Simulation summary

Crystal & Space group & System & Functional & Remark & Result \\
\hline
AuAl & P21/m & Au on Al's site paired with one Al vacancy, cell with β = 92° & RPBE & the same calculation in r2SCAN missed its lab check on diffusion in compounds; a lower path may exist & migration energy across (100) 0.87 eV; QD across (100), sum of formation and migration energies, stoichiometric crystal, 300 °C 2.51 eV; barrier height from the lowest metastable configuration along the hop across (100) 0.73 eV; migration barrier along b 0.57 eV; total diffusion barrier along the b axis including defect formation, at stoichiometry and 300 °C 2.21 eV; migration barrier along the b axis relative to the lowest metastable state on the path 0.34 eV \\
gaseous SbH2(iPr)⁻ & - & doublet, anion of: dihydrido(isopropyl)antimony & ωB97X-D3(BJ) & the ion is at best metastable & minimum center–ligand bond length r(Sb–H) 1.733 Å; longest centre–ligand distance r_max(Sb–H) 1.825 Å; Sb–C distance (center to ligand) 2.371 Å; smallest angle between Sb–C and Sb–H bonds at the same Sb atom 82 deg; ∠(C–Sb–H)_max 137 deg; H-Sb-H bond angle 85 deg \\
ZnEt2 adsorbed on bare RuAl(110) & - & coverage 1.00 per nm², reacted: split into ZnC2H5 (on Ru) and C2H5 (on Ru), 1 Zn-C bond opened & rev-vdW-DF2 & the same calculation in r2SCAN+rVV10 missed its lab check; other products may be lower & energy change on reactive adsorption of the gas-phase molecule (negative if exothermic) -2.40 eV \\
Σ = 5 (210) symmetric tilt boundary about [001] in fcc aluminum decorated with substitutional gallium & - & 0.18 nm² of boundary per Ga atom, tensile test along the boundary normal at T = 0 K, in-plane lattice constants held fixed, 32-site bicrystal, shortest in-plane dimension 4.0 Å, boundary separation 15 Å & PBEsol & not checked against measurements; usually a few % past an instability & theoretical tensile strength (peak normal stress) 8.8 GPa \\
unsupported 4-cation-layer (011) slab cleaved from ferroelectric o-ZrO2 (Pca21) & - & polar along c, both faces bare and identified by their as-cleaved polarity & one-shot HSE06 on r2SCAN+rVV10 orbitals and geometries & not checked against measurements & bulk energy of the parent phase with respect to monoclinic P21/c bulk 62.4 meV per cation \\
the gas-phase reaction Si(NMe2)3(OSiMe3) → Si(NMe2)3 + OSiMe3 & - & - & a collision-limit estimate on ωB97M(2)//PBE0-D3(BJ) & not checked against measurements & upper limit of log10 k∞ (k∞ in s⁻¹) at 200 °C -44.2; upper limit of log10 k∞ (k∞ in s⁻¹) at 300 °C -32.8; upper limit of log10 k∞ (k∞ in s⁻¹) at 400 °C -24.8 \\
amorphous Al2O3 with 7.2 OH per nm² & - & reaction O-[C3H9Si]* + MoO2Cl2 → O-MoO2Cl* + [C3H9Si]Cl at a full inhibitor layer of chlorotrimethylsilane (bound by SiMe3Cl + H* → SiC3H9* + HCl; 2.7 per nm²), less one molecule per cell,, 1.11 nm² cell, gas at 10 Pa & transition-state theory on ωB97M-V//r2SCAN+rVV10 & not checked against measurements; one patch of a glass that a learned potential made; the slab has a lower form; with estimated vibrations & log k (base 10, k in s⁻¹) for the surface reaction from the adsorbed state at 400 °C 1.0 \\
otherwise clean Si(001)-2×1 & - & loss peak (mostly the Si-H stretch of SiH bonded to Ge and two Si) in the infrared difference spectrum (after less before, reacting groups only, field normal to the surface, 20 cm-1 line width) of the step H* + Cl* → HCl(g) (at the two atoms of one dimer (Si-H and Ge-Cl)), 2.4 nm² cell & r2SCAN+rVV10 & not checked against measurements; this method's intensities are noisy on Si and Ge, and weak ones by twofold or more; the product may have lower forms & equivalent single-line IR intensity of the bleach (peak-height basis, per cell) 11 km/mol \\